hybrid DFT (HSE06) run on NiO, ultrathin sheet (remark: doubtful: this k-mesh is coarse for a metal) finished: work function = 4.90 eV
DFT (r2SCAN) run on TaSnSe4, ultrathin sheet finished: work function = 5.30 eV
BLYP run on TaS2, sheet, +0.8% biaxial strain in its plane finished: work function = 4.88 eV
DFT (PBE) run on AgTa2S4, sheet finished: work function = 5.68 eV
DFT (PBEsol) run on WSe2, ultrathin sheet finished: work function = 4.96 eV
WC run on HfTiSe3Te, sheet (remark: doubtful) finished: work function = 5.06 eV
revPBE run on ZnIn2S4, ultrathin sheet (remark: doubtful) finished: work function = 4.25 eV
DFT-LDA run on Pt3SSe2Te3, ultrathin sheet (remark: doubtful) finished: work function = 5.32 eV
DFT (PBEsol) run on NbSSe, ultrathin sheet (remark: doubtful) finished: work function = 5.85 eV
DFT-LDA run on TiTe2, sheet, +3.6% biaxial strain in its plane finished: work function = 5.17 eV
DFT (PBEsol) run on SnSeTe, ultrathin sheet, lattice parameters set to MoSeTe values (remark: doubtful) finished: work function = 5.90 eV
PBEsol+SOC run on WMoTe4, ultrathin sheet, isotropic in-plane strain of +2% finished: work function = 4.56 eV
DFT (PBE) run on ZrTe2, ultrathin sheet finished: work function = 4.90 eV
DFT (PBE) run on ZrSnSe4, ultrathin sheet, uniaxially strained in-plane by -2.4%, normal to a shortest lattice vector finished: work function = 5.83 eV
vdW-DF-C09 run on VOCl, sheet, -1% biaxial strain in its plane finished: work function = 5.21 eV
DFT-LDA run on Ta3TiSe8, ultrathin sheet finished: work function = 5.17 eV
r²SCAN+SOC run on HfNbSeSTe2, sheet, +4.8% uniaxial strain in its plane, at right angles to a shortest lattice vector finished: work function = 4.81 eV
DFT (PBE) run on LaBr2, ultrathin sheet, isotropic in-plane strain of +2% finished: work function = 3.93 eV
DFT (PBE) run on TiSe2, sheet finished: work function = 5.48 eV
MS2 run on Ga2Se2Te, ultrathin sheet (remark: doubtful) finished: work function = 5.44 eV
DFT-LDA run on HfZrVSe6, ultrathin sheet finished: work function = 5.76 eV
DFT (PBE) run on NbWS2Se2, sheet, +3% biaxial strain in its plane (remark: doubtful) finished: work function = 5.83 eV
DFT (PBE) run on HfPtSe3Te, ultrathin sheet (remark: doubtful) finished: work function = 4.47 eV
rSCAN run on MoSSe, ultrathin sheet (remark: doubtful) finished: work function = 4.57 eV
DFT (PBEsol) run on C, sheet, -2% uniaxial strain in its plane, at right angles to a shortest lattice vector finished: work function = 4.25 eV
DFT (PBE) run on HfZrSe2Te2, ultrathin sheet, isotropic in-plane strain of -1.5% (remark: doubtful) finished: work function = 4.71 eV
PBE+D3(BJ) run on Zr2Se3Te, sheet (remark: doubtful) finished: work function = 5.02 eV
DFT (PBEsol) run on WZrS4, ultrathin sheet, uniaxially strained in-plane by -1%, normal to a shortest lattice vector finished: work function = 6.09 eV
LDA+SOC run on HfSTe, ultrathin sheet finished: work function = 4.90 eV
DFT (PBEsol) run on VSSe, sheet (remark: doubtful) finished: work function = 4.95 eV
DFT (PBE) run on HfWS2Se2, ultrathin sheet, lattice parameters set to HfZrS2Se2 values finished: work function = 5.19 eV
revPBE run on VS2, ultrathin sheet, +3% in-plane uniaxial strain perpendicular to the shortest lattice vector, other dimensions fixed finished: work function = 5.53 eV